Computed values

1. Np2LaTl3Te6 [C2/m]: r2SCAN+rVV10 Np–Te nearest-neighbor distance 3.16 Å, La–Te nearest-neighbor distance 3.21 Å, Tl–Te nearest-neighbor distance 3.43 Å
2. Y2Pt4AgGe3 [P-4m2]: r2SCAN Pt–Ge nearest-neighbor distance 2.37 Å, Pt–Ag nearest-neighbor distance 2.70 Å, Y–Pt nearest-neighbor distance 3.06 Å
3. NpRbS2 [P6_3/mmc]: r2SCAN+rVV10 Np–S nearest-neighbor distance 2.84 Å, Rb–S nearest-neighbor distance 3.33 Å
4. Ba3BeON2 [P4/mmm]: r2SCAN Be–N nearest-neighbor distance 1.55 Å, Ba–O nearest-neighbor distance 2.60 Å, Ba–N nearest-neighbor distance 2.86 Å